r²SCAN gives Hf2AlC MAX phase a mass density of 9.94 g/cm3, an energy above the convex hull of competing phases of 20 meV per atom, an E_coh of 6.75 eV/atom and a DOS at the Fermi level of 0.27 per eV per atom. When it is measured, the density is 9.94 g/cm³ (theoretical density from lattice parameters).

r²SCAN gives Na2LiScSb2 (space group P-4m2) a mass density of 3.49 g/cm3 and an E_coh of 2.93 eV/atom.

r²SCAN gives thallium lutetium sulfide (TlLuS2) (space group P-3m1, trigonal) a mass density of 7.26 g/cm3, an energy above the convex hull of competing phases of 34 meV per atom and an E_coh of 4.73 eV/atom.

GGA-PBE predicts that rock-salt YbO has a mass density of 11.23 g/cm3, an E_coh of 5.24 eV/atom and a DOS at the Fermi level of 0.59 per eV per atom.

r2SCAN+U+rVV10 predicts that rubidium manganese fluoride (Rb3Mn2F9) (space group Cm, monoclinic) has a mass density of 3.96 g/cm3 and an energy above the convex hull of competing phases of 64 meV per atom.

r2SCAN+rVV10 gives NeTl2Ca3O4 (space group P-3m1, trigonal) a mass density of 5.90 g/cm3, an energy above the convex hull of competing phases of 10 meV per atom and an E_coh of 4.45 eV/atom.

r²SCAN predicts that Lu2Mg3Sn3 (space group P4/mmm) has a mass density of 6.27 g/cm3, an E_coh of 3.28 eV/atom and a DOS at the Fermi level of 0.43 per eV per atom.

r²SCAN gives lithium magnesium zirconium boride (Li3Mg2Zr2B2) (space group P-6m2, hexagonal) a mass density of 2.72 g/cm3, an energy above the convex hull of competing phases of 31 meV per atom, an E_coh of 3.89 eV/atom and a DOS at the Fermi level of 0.37 per eV per atom.

r²SCAN gives LuCu3Mn4O12 (space group Im-3) a mass density of 6.86 g/cm3, an E_coh of 5.05 eV/atom and a DOS at the Fermi level of 0.20 per eV per atom.

GGA-PBE predicts that HfAl3C3 (space group P63/mmc) has a mass density of 6.01 g/cm3, an energy above the convex hull of competing phases of 39 meV per atom, an E_coh of 6.06 eV/atom and a DOS at the Fermi level of 0.13 per eV per atom.

r²SCAN predicts that TaNi2 intermetallic (space group Fd-3m, cubic) has a mass density of 13.04 g/cm3, an energy above the convex hull of competing phases of 83 meV per atom, an E_coh of 5.99 eV/atom and a DOS at the Fermi level of 0.65 per eV per atom.

r²SCAN gives Al2CO (space group R-3m, rhombohedral) a mass density of 2.95 g/cm3, an energy above the convex hull of competing phases of 207 meV per atom and an E_coh of 5.71 eV/atom. In experiments on Al2CO (wurtzite type, P63mc), the density is 3.09 g/cm³ (X-ray density, x-ray diffraction).

r2SCAN+rVV10 gives BiTe (space group Fm-3m) a mass density of 8.38 g/cm3, an energy above the convex hull of competing phases of 162 meV per atom and a DOS at the Fermi level of 0.73 per eV per atom. Experiment gives BiTe (tsumoite, P-3m1) a density of 8.23 g/cm³.

r²SCAN gives cesium manganese sulfide (Cs4MnS4) (space group P2/m, monoclinic) a mass density of 3.57 g/cm3, an energy above the convex hull of competing phases of 84 meV per atom and an E_coh of 3.14 eV/atom.

r2SCAN+U gives lithium manganese oxide (Li5Mn3O8) (space group F222, orthorhombic) a mass density of 4.06 g/cm3 and a DOS at the Fermi level of 0.054 per eV per atom.

GGA-PBE gives cesium scandium tin sulfide (CsScSn2S6) (space group C2/m, monoclinic) a mass density of 3.19 g/cm3, an energy above the convex hull of competing phases of -28 meV per atom and an E_coh of 3.93 eV/atom.

r2SCAN+rVV10 gives lanthanum palladium selenide (La2PdSe4) (space group Pna2_1, orthorhombic) a mass density of 6.61 g/cm3, an energy above the convex hull of competing phases of 14 meV per atom and an E_coh of 5.16 eV/atom.

r²SCAN predicts that strontium scandium chloride (SrScCl5) (space group C2/c, monoclinic) has a mass density of 2.45 g/cm3, an energy above the convex hull of competing phases of 62 meV per atom and an E_coh of 4.32 eV/atom.

r²SCAN predicts that pyrochlore Ca2Nb2O7 has a mass density of 4.42 g/cm3, an energy above the convex hull of competing phases of 39 meV per atom and an E_coh of 6.52 eV/atom. Experimentally, Ca2Nb2O7 (phase not stated) has a density of 4.39 g/cm³.

r2SCAN+U gives γ-NaFeO2 a mass density of 3.31 g/cm3 and an energy above the convex hull of competing phases of 10 meV per atom. Experimentally, NaFeO2 (phase not stated) has a density of 4.05 g/cm³.

r2SCAN+rVV10 predicts that thallium barium lead telluride (Tl2BaPbTe4) (space group I-42m, tetragonal) has a mass density of 7.60 g/cm3, an E_coh of 3.21 eV/atom and a DOS at the Fermi level of 0.42 per eV per atom.

r²SCAN predicts that CoZn3 intermetallic (space group Pm-3m, cubic) has a mass density of 8.35 g/cm3, an E_coh of 2.30 eV/atom and a DOS at the Fermi level of 0.534 per eV per atom.

r2SCAN+U predicts that magnesium manganese oxide (Mg4MnO5) (space group C2/m, monoclinic) has a mass density of 3.99 g/cm3 and an energy above the convex hull of competing phases of 16 meV per atom.

r²SCAN gives titanium chromium carbide (Ti2CrC3) (space group Immm, orthorhombic) a mass density of 5.26 g/cm3, an E_coh of 6.54 eV/atom and a DOS at the Fermi level of 0.355 per eV per atom.